Calculated properties

- Zn<sub>4</sub>Ru<sub>2</sub>Sc<sub>3</sub> in C2/m, No. 12: DFT-PBEsol DOS within ~0.2 eV of E<sub>F</sub> 0.502 states/eV per atom, Voigt–Reuss–Hill shear modulus 32.18 GPa, polycrystalline Young's modulus (Hill) 87.74 GPa, isotropic Poisson ratio (VRH) 0.363, longitudinal sound speed in the polycrystalline material 4.696 km/s, speed of sound (shear waves, polycrystal) 2.177 km/s
- Ga<sub>5</sub>NiLa in P4/mmm, No. 123: SevenNet-0 (machine-learned potential) volume 19.0 Å³ per atom